Li2ZnGeTe2Se2 (space group P1)
functional: PET-MAD-S 1.6 (machine-learned potential)
modulus of rigidity (Hill average): 15.01 GPa
aggregate Young's modulus Y (VRH): 39.02 GPa
Poisson's ratio (Hill): 0.300
polycrystalline P-wave velocity: 3.441 km/s
polycrystalline shear wave velocity: 1.841 km/s
θ_D from the mean sound velocity: 205.4 K

ZrPt2Ag (space group I4/mmm)
functional: PET-OMat-S (machine-learned potential)
modulus of rigidity (Hill average): 75.76 GPa
aggregate Young's modulus Y (VRH): 199.2 GPa
elastic tensor component C11: 235.5 GPa
elastic tensor component C12: 148.6 GPa
elastic tensor component C13: 142.2 GPa
elastic tensor component C33: 279.8 GPa

Mg3SeTe2 (space group I-4m2)
functional: DFT (PBEsol)
modulus of rigidity (Hill average): 12.49 GPa
aggregate Young's modulus Y (VRH): 33.92 GPa
elastic tensor component C11: 61.05 GPa
elastic tensor component C12: 24.86 GPa
elastic tensor component C13: 34.90 GPa

TiW6 (space group R-3m)
functional: EAM (force field)
modulus of rigidity (Hill average): 135.8 GPa
aggregate Young's modulus Y (VRH): 347.2 GPa
elastic tensor component C11: 452.4 GPa
elastic tensor component C12: 174.4 GPa
elastic tensor component C13: 161.2 GPa
elastic tensor component C33: 449.8 GPa

Hg3Zn3Se2S2Te2 (space group Cm)
functional: PET-OMat-S (machine-learned potential)
modulus of rigidity (Hill average): 18.22 GPa
aggregate Young's modulus Y (VRH): 48.25 GPa
highest Gamma-point phonon wavenumber of the calculated cell: 273.7 cm^-1
enthalpy of mixing ΔH_mix from the Cm end members Hg3Zn3Se4Te2 and Hg3Zn3S4Te2: -5.941 meV atom⁻¹
Poisson's ratio (Hill): 0.324
polycrystalline P-wave velocity: 3.320 km/s

Pb5SeTe4 (space group C2/m)
functional: PET-OMat-S (machine-learned potential)
modulus of rigidity (Hill average): 17.58 GPa
aggregate Young's modulus Y (VRH): 45.42 GPa
Poisson's ratio (Hill): 0.292
polycrystalline P-wave velocity: 2.759 km/s
polycrystalline shear wave velocity: 1.495 km/s
θ_D from the mean sound velocity: 152.8 K

Ba2Cd2Au4LiZn (space group C222)
functional: PET-MAD-S 1.6 (machine-learned potential)
modulus of rigidity (Hill average): 15.04 GPa
aggregate Young's modulus Y (VRH): 41.29 GPa
Poisson's ratio (Hill): 0.373
polycrystalline P-wave velocity: 2.845 km/s
polycrystalline shear wave velocity: 1.281 km/s
θ_D from the mean sound velocity: 147.8 K

K2PtSeS (space group C2/c)
functional: rev-vdW-DF2
modulus of rigidity (Hill average): 18.13 GPa
aggregate Young's modulus Y (VRH): 46.43 GPa
highest Gamma-point phonon wavenumber of the calculated cell: 302.5 cm^-1
enthalpy of mixing ΔH_mix from the Immm end members K2PtSe2 and K2PtS2: 8.778 meV atom⁻¹
Poisson's ratio (Hill): 0.280
polycrystalline P-wave velocity: 3.455 km/s

RbCdSbBr3Cl3 (space group P1)
functional: DFT (PBEsol)
modulus of rigidity (Hill average): 4.42 GPa
aggregate Young's modulus Y (VRH): 11.86 GPa
highest Gamma-point phonon wavenumber of the calculated cell: 225.6 cm^-1
enthalpy of mixing ΔH_mix from the P312 end members RbCdSbCl6 and RbCdSbBr6: -0.291 meV atom⁻¹
Poisson's ratio (Hill): 0.341
polycrystalline P-wave velocity: 2.274 km/s

wurtzite aluminium phosphide (space group P63mc)
functional: PET-OMAD-S (machine-learned potential)
modulus of rigidity (Hill average): 40.25 GPa
aggregate Young's modulus Y (VRH): 103.8 GPa
highest Gamma-point phonon wavenumber of the calculated cell: 431.9 cm^-1
Poisson's ratio (Hill): 0.290
polycrystalline P-wave velocity: 7.606 km/s
polycrystalline shear wave velocity: 4.139 km/s

NbAuAl2 (space group P4/mmm)
functional: MACE-MPA-0 (machine-learned potential)
modulus of rigidity (Hill average): 29.21 GPa
aggregate Young's modulus Y (VRH): 82.48 GPa
elastic tensor component C11: 222.7 GPa
elastic tensor component C12: 122.6 GPa
elastic tensor component C13: 125.3 GPa
elastic tensor component C33: 209.4 GPa

AgHg2InTe4 (space group I-42m)
functional: PET-MAD-S 1.6 (machine-learned potential)
modulus of rigidity (Hill average): 9.05 GPa
aggregate Young's modulus Y (VRH): 25.24 GPa
elastic tensor component C11: 45.76 GPa
elastic tensor component C12: 37.69 GPa
elastic tensor component C13: 36.90 GPa
elastic tensor component C33: 46.02 GPa

Sr2RuCdO6 (space group C2/m)
functional: MACE-MPA-0 (machine-learned potential)
modulus of rigidity (Hill average): 32.45 GPa
aggregate Young's modulus Y (VRH): 88.87 GPa
Poisson's ratio (Hill): 0.369
polycrystalline P-wave velocity: 5.222 km/s
polycrystalline shear wave velocity: 2.378 km/s
θ_D from the mean sound velocity: 330.9 K

Ag2ZrCl6 (space group R-3)
functional: PET-MAD-S 1.6+D3(BJ) (machine-learned potential)
modulus of rigidity (Hill average): 7.18 GPa
aggregate Young's modulus Y (VRH): 19.37 GPa
elastic tensor component C11: 31.32 GPa
elastic tensor component C12: 18.22 GPa
elastic tensor component C13: 14.89 GPa
elastic tensor component C33: 33.22 GPa

TaIrGe (space group F-43m)
functional: SevenNet-l3i5 (machine-learned potential)
modulus of rigidity (Hill average): 37.67 GPa
aggregate Young's modulus Y (VRH): 105.6 GPa
elastic tensor component C11: 202.5 GPa
elastic tensor component C12: 167.8 GPa
elastic tensor component C44: 62.80 GPa
Poisson's ratio (Hill): 0.402

BaMg2Cu2 (space group I4/mmm)
functional: PET-OMat-S (machine-learned potential)
modulus of rigidity (Hill average): 15.49 GPa
aggregate Young's modulus Y (VRH): 40.76 GPa
elastic tensor component C11: 51.44 GPa
elastic tensor component C12: 28.66 GPa
elastic tensor component C13: 29.39 GPa
elastic tensor component C33: 53.32 GPa